Simulation summary

- VS2 (#190): HSE06 hybrid DFT calculated band gap 0.86 eV
- ThGe3 (Cmcm): r2SCAN meta-GGA calculated band gap 0.00 eV
- YInS2 (#194): HSE06 hybrid DFT calculated band gap 1.45 eV
- RbPb4(AsO4)3 (#173): HSE06 hybrid DFT calculated band gap 4.65 eV